Computed values

AcPt [Cmcm], (010) surface
functional: PBE
surface energy: 0.7 J/m2

GaN: GaN with 1 C added and 2 N removed, in charge state −1, structure 6dc5cc
functional: r2SCAN
energy from the start: -4.88 eV

Rb2H2TeO5 [#2]
functional: HSE06
calculated least direct gap: 4.65 eV

PbMn2O6 [P-31m]
functional: r²SCAN+U
density: 7.11 g/cm³
energy above competing phases: -31 meV/atom

Cu-Al compound Cu2Al [#63]
functional: r2SCAN
formation energy: -0.2 eV/atom
observed: Cu2Al (γ): formation enthalpy = -68.9 kJ/mol

TlAs4O6I [#191]
functional: G₀W₀@r²SCAN
calculated band gap by G0W0: 4.51 eV

Cu2Sb-type MnAlGe [P4/nmm]
functional: a learned potential, on slabs that it relaxed and DFT didn't
mean surface energy of the equilibrium shape, from slabs that a learned potential relaxed and DFT didn't: 1.50 J/m²
share of the equilibrium shape on its main form of face, from slabs that a learned potential relaxed and DFT didn't: 58 %
flatness of the equilibrium shape, from slabs that a learned potential relaxed and DFT didn't: 1
elongation of the equilibrium shape, from slabs that a learned potential relaxed and DFT didn't: 1.11
sphericity of the equilibrium shape, from slabs that a learned potential relaxed and DFT didn't: 0.94

1T-SiTe2 [P-3m1]
functional: r²SCAN+D4
density: 5.58 g/cm³
energy above competing phases: 131 meV/atom
states at Fermi level: 0.49 per eV per atom
observed: SiTe2 (CdI2 type, P-3m1): density = 4.39 g/cm³ (pycnometry)